First-principles data

compound	space group	case	theory	remark	result
clean Ni(111) single-crystal surface	-	ordered monolayer of the carboxylic acid C12H24O3 (R-COOH → RCOO* + ½ H2, R = 11-hydroxyundecyl), coverage 4.81 molecules nm⁻², 1 per surface cell	rev-vdW-DF2	not checked against measurements	ΔE_rxn per molecule (vs uncoated surface + gas, negative if favourable) -1.79 eV; SAM formation energy per area vs the unfunctionalized surface and gas-phase precursor (favorable when negative) -8.6 eV/nm²; bare-substrate work function 5.36 eV
hydroxylated α-cristobalite SiO2(101) (single silanols, 4.9 OH/nm²)	-	band of the Si-O stretch of OH bonded to Hf and Si (one mode per cell) at the reacting site after the step O-HfI3* + NH3 → O-HfI2(NH2)* + HI (earlier: HfI4 binds at O-H and loses I as HI), 1.6 nm² surface cell	r2SCAN+rVV10	not checked against measurements; the product may have lower forms	IR intensity per cell from the dynamic dipole normal to the surface 61 km/mol
a Ga vacancy near the interface of pseudomorphic Al0.5Ga0.5N on GaN(0001)	-	3.6 Å into the GaN from interface 1, the Ga face, (0001), of GaN against Al0.5Ga0.5N, at a site bonded to 4 N	HISS	one site in one model; the same calculation in HSE06 missed its lab check	Fermi level position above the GaN VBM where the stable charge state changes between 0 and -1 1.81 eV; Fermi level position above the GaN VBM where the stable charge state changes between -1 and -2 2.27 eV; Fermi level position above the GaN VBM where the stable charge state changes between -2 and -3 2.70 eV
gaseous nPrCHO	-	name: butanal	binary-encounter-Bethe (BEB) theory on G0W0 levels//ωB97X-D3(BJ)	this method missed its lab check	peak total electron-impact ionisation cross-section 12.3 Å²
a-InGaZnO (In:Ga:Zn = 1:3:6)	-	O atom (bonded to 1 In, 1 Ga and 2 Zn; 3.14 Å from the defect) at an O vacancy (charge 0; the missing O was bonded to 3 In and 1 Zn; nearest metals In at 2.0 Å, Zn at 2.4 Å, In at 2.5 Å, In at 2.5 Å and In at 3.0 Å)	HSE06 on r2SCAN geometries	such values missed their lab check; a learned potential made the glass; it may ionize in a larger cell	¹⁷O quadrupolar coupling constant C_Q 1.98 MHz
the fourth intermediate in the aqueous cleavage of the Si-N bond of Si(NH2)2(OH)-N(SiH3)2 (a cluster model of silicon nitride) by H3PO4 with H3O⁺	-	3 further explicit waters, etchant at 1 mol/L, its parts already together, associative path; at this point: adduct	B3LYP-D4/C-PCM	-	d(Si–N) for the bond to the leaving group 2.000 angstrom
α-aluminum oxide	-	complex of substitutional yttrium on the aluminum site and substitutional yttrium on the aluminum site, charge +2, spin 1, about C1 symmetry, nucleus: Al with 6 O at 1.83 to 1.98 Å, 1.87 Å from the atom with the most spin	DD-PBE0 on HSE06 geometries	-	quadrupole coupling constant C_Q(²⁷Al) -2.23 MHz; Voronoi spin population of the atom -0.008 electrons
Ir(CH2CHCH) adsorbed on Si-terminated IrSi(011) (axes b < a < c) precovered with 15.3 Si per nm²	-	1.57 nm² cell	r2SCAN+rVV10//rev-vdW-DF2	the same calculation in rev-vdW-DF2 missed its lab check on clean surfaces; the surface itself rearranges; the layer is metastable; it binds differently on the clean surface	adsorption energy difference from the bare surface (positive if weaker) -1.83 eV
Si2N2O	Cmc21	Ni on Si's site, charge 0, spin 2, about C1 symmetry	DD-PBE0 on HSE06 geometries	-	total spin population on the N atoms 1.58 electrons; total spin population on the Ni atoms 2.09 electrons; total spin population on the O atoms 0.26 electrons; total spin population on the Si atoms 0.06 electrons
dangling bond on an In atom bonded to two P and one O, close to the interface of In-terminated InP(001) with HfO2	-	0.9 Å into the InP from interface 2, the lower cation-terminated (001) face of InP against HfO2, total charge 0, reaction: In-H → bare In + H in a nearby bond	HISS	one path at one site in one model; the atom ends bonded to another, not bare; the bonds that change differ from those named; the products have a lower arrangement; not checked against measurements	E_TS − E_FS 0.90 eV; energy of the final state relative to the initial state 1.17 eV
uncovered (0001) face of cobalt	-	surface Co atom (bonded to 9 Co, and to Cl of the adsorbate; 0.1 Å above the adsorbate-free surface's top heavy atom; one of 6 alike) beside reacted AlMeCl2 (split into CH3Al (on Co) and 2 × Cl (on Co)), adsorbed at a surface density of 1.19 × 10¹⁴ per cm²	PBEsol ΔSCF on r2SCAN+rVV10 geometries	its lab check passed, but had no case like this; other products may be lower; about the mean of a spin-split line	Co 2p3/2 core-level shift with respect to the substrate line -0.22 eV
intermediate in the aqueous oxidation of the Si-C bond of Si(OSiH3)(OH)2-CH3 (a cluster model of a low-k organosilicate) by H2O2 with F⁻	-	3 further explicit waters, etchant at 1 mol/L, its parts already together, multistep oxidation; at this point: adduct	ωB97M-V/SMD//B3LYP-D4	-	WBI of the Si–C bond to the leaving group 0.76; central Si atomic charge (IAO) 1.76 e; IAO-derived partial atomic charge on the C being displaced -0.91 e